{"formula": "surface-hydroxylated (-111)-oriented monoclinic HfO2 carrying 2.3 terminally bound and 2.3 bridged OH per nm²", "case": "MoCl5 adsorbed on a full inhibitor layer of aniline (bound by aniline + OH* → C6H6N* + H2O; 4.6 per nm²), 1.31 nm² cell", "xc": "HSE06-D3(BJ)//r2SCAN+rVV10", "remark": "not checked against measurements", "molecular adsorption energy (negative if bound) [eV]": -0.66}
{"formula": "amorphous Si3N4 with 4.3 NH2 and 4.3 NH per nm², carrying the product of N-H* + CoCp2 → N-Co(C5H5)* + CpH", "case": "H2 adsorbed, 1.16 nm² cell", "xc": "optB88-vdW//r2SCAN+rVV10", "remark": "not checked against measurements; a bond of the adsorbed molecule is much longer than in the gas; includes a rearrangement of the surface; one patch of a glass that a learned potential made; the precursor's own reaction is doubtful; the reference surface relaxed to a lower form; the slab has a lower form", "molecular adsorption energy (negative if bound) [eV]": -0.27}